{"formula": "V6Ga2C", "sg": "P4/mmm", "xc": "PBEsol", "D(E) averaged from about 0.2 eV below to about 0.2 eV above E_F [states/eV per atom]": 0.714, "polycrystalline shear modulus in the Voigt-Reuss-Hill approximation [GPa]": 86.31, "VRH Young's modulus [GPa]": 226.4, "single-crystal elastic constant C11 [GPa]": 323.5, "single-crystal elastic constant C12 [GPa]": 138.9, "single-crystal elastic constant C13 [GPa]": 145.7}
{"formula": "CoNi2Al3", "sg": "P4/mmm", "xc": "OFR2", "ΔH_f [eV/atom]": -0.64}
{"formula": "YCoSi2", "sg": "Cmcm", "xc": "PBEsol+DMFT", "theoretical energy band gap [eV]": 0.00}
{"formula": "KIrS2", "sg": "P-3m1", "xc": "HISS", "m_e* [m_e]": 0.44}